Relaxed structures from a DFT study of S on P's site at the In core of the Lomer edge dislocation in InP (F-43m)

They can include metastable forms and reference structures, such as a clean host or a free molecule. Learned potentials proposed many of the starting structures, and made any amorphous part.

The defect in the dipole's cell (In280P279S, charge -1), relaxed in r2SCAN:
560
Lattice="20.6708 -20.9767 -2.0937 20.6722 20.9767 2.0832 0 0 16.707" pbc="T T T"
In 20.706 -18.758 -0.006
P 22.865 -17.256 -0.009
P 18.74 -17.194 -0.006
In 21.27 -12.767 -0.006
In 25.401 -12.804 -0.008
In 17.208 -12.646 -0.007
In 13.134 -12.457 -0.003
P 27.555 -11.354 -0.009
P 23.353 -11.259 -0.006
P 19.282 -11.201 -0.006
P 11.023 -11.102 -0.001
P 15.229 -11.097 -0.005
In 8.946 -6.95 0
In 13.091 -6.917 -0.004
In 17.194 -6.834 -0.004
In 21.207 -6.74 -0.006
In 25.366 -6.733 -0.007
In 29.593 -6.659 -0.008
In 33.796 -6.658 -0.008
P 11 -5.538 0.013
P 6.952 -5.434 0.01
P 15.109 -5.436 -0.001
P 19.125 -5.227 -0.005
P 23.238 -5.223 -0.007
P 27.42 -5.176 -0.007
P 35.969 -5.176 -0.01
P 31.694 -5.073 -0.008
In 12.436 -1.252 0
In 1.567 -0.76 0.003
In 5.717 -0.842 0.015
In 16.329 -0.841 0
In 20.478 -0.762 -0.005
In 24.688 -0.733 -0.005
In 28.953 -0.651 -0.008
In 34.436 -0.651 -0.009
In 38.701 -0.731 -0.011
In 9.7 -1.169 0.063
P 20.233 -20.201 2.082
In 23.128 -15.782 2.08
In 19.012 -15.733 2.083
P 25.286 -14.318 2.078
P 21.119 -14.241 2.082
P 17.117 -14.079 2.082
In 19.3 -9.755 2.082
In 23.372 -9.757 2.082
In 27.553 -9.802 2.08
In 11.025 -9.702 2.087
In 15.217 -9.693 2.082
P 8.921 -8.335 2.093
P 13.117 -8.32 2.082
P 17.271 -8.254 2.084
P 25.456 -8.255 2.081
P 21.316 -8.22 2.082
P 29.62 -8.217 2.08
In 11.019 -4.129 2.107
In 7.048 -4.009 2.101
In 14.992 -4.016 2.088
In 18.904 -3.764 2.084
In 23.02 -3.736 2.082
In 27.27 -3.659 2.082
In 36.116 -3.658 2.079
In 31.694 -3.515 2.08
P 9.068 -2.582 2.085
P 12.97 -2.587 2.097
P 5.245 -2.277 2.094
P 16.791 -2.277 2.086
P 20.881 -2.216 2.083
P 25.045 -2.204 2.083
P 38.341 -2.202 2.078
P 29.361 -2.11 2.08
P 34.025 -2.109 2.08
In 8.512 2.009 2.086
In 13.535 2.013 2.089
In 4.215 2.187 2.089
In 17.831 2.188 2.085
In 22.011 2.216 2.084
In 26.09 2.255 2.082
In 37.301 2.256 2.078
In 33.472 2.75 2.078
In 29.917 2.751 2.083
P 11.022 3.205 2.084
P 6.469 3.606 2.08
P 15.581 3.61 2.083
P 19.854 3.721 2.085
P 23.977 3.779 2.083
P 27.809 4.069 2.083
P 35.579 4.069 2.077
P 31.695 4.467 2.08
In 8.947 8.012 2.087
In 13.1 8.011 2.086
In 17.317 8.172 2.085
In 21.448 8.21 2.083
In 25.505 8.324 2.084
In 29.585 8.519 2.081
P 11.024 9.602 2.086
P 15.163 9.622 2.086
P 19.366 9.718 2.083
P 23.435 9.777 2.083
P 27.484 9.872 2.083
In 25.526 14.147 2.079
In 17.352 14.244 2.084
In 21.51 14.238 2.083
P 19.48 15.755 2.084
P 23.594 15.753 2.082
In 20.704 -18.757 4.17
P 22.863 -17.255 4.169
P 18.739 -17.193 4.172
In 21.27 -12.768 4.171
In 25.403 -12.809 4.169
In 17.208 -12.646 4.17
In 13.134 -12.455 4.174
P 27.555 -11.355 4.168
P 23.355 -11.262 4.17
P 19.283 -11.201 4.17
P 11.023 -11.101 4.175
P 15.229 -11.096 4.17
In 8.946 -6.925 4.178
In 13.099 -6.92 4.175
In 17.195 -6.832 4.173
In 21.209 -6.74 4.171
In 25.367 -6.733 4.169
In 29.593 -6.659 4.168
In 33.795 -6.659 4.169
P 11.02 -5.547 4.18
P 6.933 -5.436 4.178
P 15.113 -5.434 4.174
P 19.129 -5.228 4.172
P 23.24 -5.223 4.17
P 27.421 -5.176 4.17
P 35.966 -5.176 4.167
P 31.693 -5.073 4.168
In 9.654 -1.216 4.18
In 12.394 -1.216 4.181
In 1.565 -0.759 4.178
In 5.72 -0.838 4.181
In 16.325 -0.842 4.175
In 20.478 -0.762 4.172
In 24.689 -0.732 4.172
In 28.953 -0.651 4.169
In 34.435 -0.651 4.169
In 38.698 -0.73 4.166
P 7.935 0.618 4.174
P 14.111 0.619 4.174
P 3.755 0.743 4.177
P 18.29 0.742 4.172
P 22.483 0.773 4.172
P 26.69 0.842 4.17
P 36.699 0.843 4.167
P 30.576 1.373 4.171
P 32.81 1.373 4.166
In 11.023 4.806 4.175
In 6.662 5.103 4.173
In 15.388 5.106 4.172
In 19.591 5.195 4.173
In 23.704 5.239 4.171
In 27.696 5.5 4.172
In 35.693 5.5 4.166
In 31.695 5.817 4.169
P 8.924 6.44 4.173
P 13.123 6.44 4.173
P 17.435 6.662 4.173
P 21.6 6.736 4.171
P 25.598 6.895 4.172
P 29.59 7.131 4.17
P 33.799 7.132 4.169
In 11.024 11.168 4.174
In 15.164 11.175 4.174
In 19.345 11.221 4.172
In 23.419 11.226 4.17
In 27.493 11.273 4.171
P 17.262 12.722 4.173
P 25.45 12.728 4.168
P 13.098 12.76 4.174
P 21.402 12.759 4.171
In 19.694 17.241 4.173
In 23.805 17.212 4.175
P 21.833 18.762 4.173
P 20.233 -20.201 6.259
In 23.128 -15.781 6.258
In 19.011 -15.732 6.26
P 25.286 -14.318 6.259
P 21.119 -14.241 6.26
P 17.116 -14.077 6.259
In 19.301 -9.755 6.259
In 23.373 -9.757 6.258
In 27.553 -9.802 6.256
In 11.023 -9.697 6.262
In 15.221 -9.697 6.261
P 8.92 -8.331 6.263
P 13.122 -8.327 6.262
P 17.272 -8.254 6.26
P 25.457 -8.255 6.258
P 21.317 -8.22 6.259
P 29.62 -8.217 6.256
In 11.022 -4.13 6.262
In 7.059 -4.012 6.263
In 14.988 -4.013 6.261
In 18.904 -3.763 6.26
In 23.02 -3.736 6.258
In 27.27 -3.659 6.258
In 36.116 -3.658 6.255
In 31.694 -3.515 6.257
P 9.074 -2.58 6.263
P 12.971 -2.581 6.261
P 5.252 -2.279 6.263
P 16.792 -2.277 6.261
P 20.881 -2.216 6.259
P 25.046 -2.204 6.26
P 38.341 -2.202 6.254
P 29.361 -2.11 6.257
P 34.024 -2.11 6.257
In 8.513 2.016 6.263
In 13.539 2.015 6.262
In 4.214 2.19 6.264
In 17.832 2.188 6.26
In 22.012 2.217 6.26
In 26.09 2.255 6.259
In 37.3 2.256 6.255
In 29.916 2.751 6.26
In 33.472 2.75 6.255
P 11.024 3.206 6.262
P 6.465 3.611 6.263
P 15.584 3.613 6.261
P 19.855 3.721 6.262
P 23.977 3.779 6.26
P 27.809 4.07 6.26
P 35.579 4.069 6.254
P 31.694 4.467 6.257
In 8.947 8.009 6.262
In 13.1 8.009 6.262
In 17.316 8.171 6.261
In 21.448 8.21 6.259
In 25.505 8.326 6.26
In 29.585 8.522 6.258
P 11.023 9.601 6.262
P 15.163 9.622 6.262
P 19.365 9.717 6.26
P 23.435 9.779 6.258
P 27.484 9.874 6.26
In 25.521 14.146 6.26
In 17.348 14.243 6.261
In 21.505 14.236 6.261
P 23.586 15.748 6.261
P 19.475 15.754 6.261
In 20.705 -18.757 8.346
P 22.865 -17.256 8.347
P 18.74 -17.194 8.348
In 21.27 -12.767 8.348
In 25.401 -12.804 8.345
In 17.208 -12.646 8.349
In 13.133 -12.455 8.35
P 27.555 -11.354 8.345
P 23.353 -11.259 8.347
P 19.283 -11.201 8.348
P 11.023 -11.1 8.349
In 8.947 -6.924 8.348
In 13.099 -6.92 8.348
In 17.195 -6.832 8.348
In 21.209 -6.74 8.347
In 25.367 -6.733 8.346
In 29.593 -6.659 8.345
In 33.795 -6.659 8.345
P 11.02 -5.547 8.344
P 6.933 -5.436 8.349
P 15.113 -5.434 8.348
P 19.129 -5.228 8.348
P 23.24 -5.223 8.347
P 27.421 -5.176 8.347
P 35.966 -5.176 8.344
P 31.693 -5.073 8.345
In 9.654 -1.216 8.346
In 12.394 -1.216 8.342
In 5.721 -0.838 8.345
In 16.324 -0.841 8.347
In 20.478 -0.762 8.347
In 24.689 -0.732 8.348
In 28.953 -0.651 8.346
In 34.435 -0.651 8.345
In 38.698 -0.73 8.342
P 14.111 0.619 8.349
P 18.29 0.742 8.348
P 22.483 0.773 8.349
P 26.689 0.842 8.347
P 36.699 0.843 8.344
P 30.576 1.373 8.348
P 32.81 1.372 8.343
In 11.023 4.806 8.349
In 19.591 5.196 8.35
In 23.704 5.24 8.348
In 27.696 5.501 8.348
In 35.693 5.501 8.343
In 31.695 5.818 8.345
P 21.6 6.738 8.348
P 25.598 6.895 8.349
P 29.59 7.132 8.346
P 33.799 7.132 8.345
In 19.343 11.22 8.349
In 23.415 11.223 8.349
In 27.493 11.277 8.347
P 17.26 12.721 8.35
P 25.445 12.723 8.347
P 21.399 12.757 8.348
In 19.694 17.242 8.349
In 23.81 17.215 8.348
P 21.834 18.761 8.348
P 15.229 -11.096 8.352
In 1.565 -0.759 8.352
P 7.935 0.618 8.351
P 3.755 0.743 8.352
In 6.662 5.103 8.354
In 15.388 5.106 8.35
P 8.924 6.44 8.352
P 13.123 6.44 8.351
P 17.435 6.663 8.351
In 11.023 11.168 8.35
In 15.163 11.174 8.351
P 13.097 12.76 8.351
P 20.235 -20.201 10.436
In 23.128 -15.78 10.434
In 19.012 -15.733 10.437
P 25.284 -14.313 10.434
P 21.119 -14.24 10.436
P 17.117 -14.079 10.436
In 19.299 -9.754 10.436
In 23.372 -9.756 10.435
In 27.553 -9.801 10.433
In 11.025 -9.702 10.437
In 15.217 -9.693 10.44
P 8.921 -8.335 10.433
P 13.116 -8.32 10.441
P 17.27 -8.253 10.436
P 25.456 -8.254 10.435
P 21.315 -8.219 10.436
P 29.62 -8.216 10.433
In 11.019 -4.13 10.418
In 7.048 -4.009 10.425
In 14.992 -4.017 10.434
In 18.904 -3.764 10.436
In 23.02 -3.736 10.435
In 27.27 -3.659 10.435
In 36.116 -3.658 10.432
In 31.694 -3.514 10.434
P 9.068 -2.582 10.441
P 12.97 -2.588 10.426
P 5.245 -2.277 10.432
P 16.791 -2.277 10.436
P 20.88 -2.216 10.436
P 25.045 -2.204 10.436
P 38.341 -2.202 10.431
P 29.361 -2.11 10.434
P 34.025 -2.11 10.434
In 8.513 2.009 10.439
In 13.535 2.014 10.434
In 4.215 2.187 10.439
In 17.831 2.188 10.435
In 22.011 2.217 10.437
In 26.09 2.255 10.435
In 37.301 2.256 10.432
In 33.472 2.75 10.431
In 29.916 2.751 10.436
P 11.022 3.205 10.44
P 6.469 3.606 10.447
P 15.581 3.611 10.439
P 19.854 3.721 10.438
P 23.977 3.779 10.436
P 27.809 4.069 10.436
P 35.58 4.069 10.431
P 31.695 4.467 10.434
In 8.947 8.012 10.438
In 13.1 8.011 10.438
In 17.317 8.172 10.439
In 21.448 8.211 10.438
In 25.505 8.326 10.437
In 29.585 8.522 10.434
P 11.024 9.602 10.439
P 15.163 9.622 10.439
P 19.365 9.718 10.438
P 23.435 9.779 10.439
P 27.484 9.874 10.434
In 25.521 14.145 10.434
In 17.348 14.243 10.438
In 21.505 14.236 10.436
P 23.586 15.748 10.434
P 19.475 15.754 10.437
In 20.706 -18.757 12.524
P 22.866 -17.256 12.523
P 18.741 -17.194 12.525
In 21.27 -12.767 12.524
In 25.401 -12.803 12.522
In 17.208 -12.646 12.525
In 13.134 -12.457 12.526
P 27.555 -11.353 12.522
P 23.352 -11.259 12.524
P 19.282 -11.2 12.524
P 11.023 -11.102 12.526
P 15.228 -11.096 12.527
In 8.946 -6.95 12.526
In 13.091 -6.917 12.528
In 17.193 -6.834 12.525
In 21.207 -6.74 12.524
In 25.366 -6.733 12.523
In 29.593 -6.658 12.522
In 33.796 -6.658 12.522
P 11 -5.539 12.512
P 6.952 -5.434 12.517
P 15.108 -5.436 12.523
P 19.125 -5.227 12.525
P 23.238 -5.223 12.524
P 27.42 -5.176 12.524
P 35.969 -5.175 12.521
P 31.694 -5.073 12.522
In 12.437 -1.252 12.523
In 9.7 -1.169 12.462
In 1.567 -0.759 12.527
In 5.717 -0.842 12.512
In 16.329 -0.84 12.522
In 20.478 -0.762 12.524
In 24.688 -0.732 12.525
In 28.953 -0.651 12.522
In 34.436 -0.651 12.522
In 38.701 -0.731 12.519
P 7.936 0.605 12.546
P 14.106 0.619 12.528
P 3.758 0.742 12.531
P 18.29 0.745 12.525
P 22.482 0.773 12.525
P 26.689 0.842 12.524
P 36.701 0.843 12.521
P 30.577 1.373 12.525
P 32.811 1.372 12.52
In 11.023 4.811 12.524
In 6.661 5.111 12.528
In 15.388 5.107 12.526
In 19.59 5.195 12.526
In 23.704 5.24 12.524
In 27.696 5.5 12.525
In 35.693 5.5 12.519
In 31.695 5.817 12.522
P 8.924 6.444 12.528
P 13.123 6.442 12.527
P 17.435 6.663 12.527
P 21.6 6.736 12.525
P 25.598 6.895 12.525
P 29.59 7.131 12.522
P 33.799 7.132 12.521
In 11.024 11.169 12.527
In 15.164 11.175 12.528
In 19.346 11.221 12.526
In 23.419 11.226 12.528
In 27.493 11.273 12.522
P 17.262 12.722 12.527
P 25.45 12.728 12.527
P 13.098 12.761 12.528
P 21.402 12.759 12.526
In 19.694 17.241 12.525
In 23.805 17.212 12.52
P 21.833 18.762 12.524
P 20.235 -20.202 14.612
In 23.128 -15.781 14.611
In 19.012 -15.733 14.613
P 25.284 -14.313 14.61
P 21.119 -14.241 14.613
P 17.117 -14.079 14.613
In 19.299 -9.754 14.613
In 23.372 -9.756 14.612
In 27.553 -9.801 14.61
In 11.027 -9.707 14.616
In 15.218 -9.693 14.614
P 8.921 -8.341 14.617
P 13.116 -8.321 14.615
P 17.27 -8.253 14.614
P 25.456 -8.254 14.612
P 21.315 -8.219 14.613
P 29.62 -8.216 14.61
In 11.079 -4.193 14.616
In 7.016 -4.059 14.617
In 15.002 -4.028 14.615
In 18.9 -3.764 14.614
In 23.017 -3.736 14.612
In 27.269 -3.659 14.612
In 36.122 -3.658 14.609
In 31.696 -3.514 14.611
S 9.089 -2.614 14.616
P 12.965 -2.597 14.615
P 5.29 -2.268 14.617
P 16.784 -2.274 14.615
P 20.876 -2.216 14.613
P 25.043 -2.204 14.613
P 38.351 -2.203 14.608
P 29.361 -2.11 14.61
P 34.029 -2.11 14.611
In 8.521 2.033 14.616
In 13.534 2.017 14.615
In 4.218 2.19 14.618
In 17.831 2.189 14.614
In 22.011 2.217 14.614
In 26.09 2.255 14.612
In 37.301 2.256 14.609
In 33.472 2.75 14.608
In 29.917 2.75 14.613
P 11.024 3.212 14.616
P 6.467 3.613 14.617
P 15.581 3.612 14.615
P 19.854 3.721 14.615
P 23.977 3.779 14.613
P 27.809 4.069 14.613
P 35.579 4.069 14.608
P 31.695 4.466 14.61
In 8.947 8.014 14.616
In 13.1 8.012 14.616
In 17.317 8.172 14.615
In 21.448 8.21 14.614
In 25.505 8.324 14.613
In 29.585 8.519 14.611
P 11.024 9.603 14.616
P 15.163 9.623 14.616
P 19.366 9.718 14.614
P 23.435 9.777 14.614
P 27.484 9.872 14.61
In 25.526 14.148 14.615
In 17.352 14.244 14.615
In 21.51 14.238 14.615
P 19.481 15.755 14.615
P 23.595 15.753 14.613
P 7.936 0.605 16.686
P 14.106 0.618 16.702
P 3.758 0.742 16.705
P 18.29 0.744 16.702
P 22.482 0.773 16.702
P 26.689 0.842 16.7
P 36.701 0.843 16.697
P 30.577 1.373 16.702
P 32.811 1.372 16.696
In 11.023 4.811 16.707
In 6.661 5.111 16.705
In 15.388 5.107 16.703
In 19.591 5.195 16.703
In 23.704 5.239 16.701
In 27.696 5.5 16.702
In 35.693 5.5 16.696
In 31.695 5.816 16.699
P 8.924 6.444 16.704
P 13.123 6.442 16.704
P 17.435 6.663 16.703
P 21.6 6.736 16.702
P 25.598 6.894 16.702
P 29.59 7.131 16.7
P 33.799 7.132 16.698
In 11.024 11.169 16.705
In 15.164 11.175 16.705
In 19.345 11.22 16.702
In 23.417 11.223 16.702
In 27.491 11.268 16.7
P 17.262 12.722 16.703
P 25.45 12.725 16.701
P 13.098 12.761 16.705
P 21.402 12.759 16.702
In 19.707 17.242 16.703
In 23.828 17.215 16.701
P 21.854 18.763 16.702
